Simulation summary

## Cu2Ru3TaTi4 (space group R3m, #160)
r2SCAN+rVV10 results
mean atomic volume: 15 Å³ per atom

## Cu2Ag3 (space group I4/mmm, #139), Li substitutional on Cu (Li_Cu), site fraction 1/10
MACE-MPA-0 (machine-learned potential) results
ΔE_sub: -0.5 eV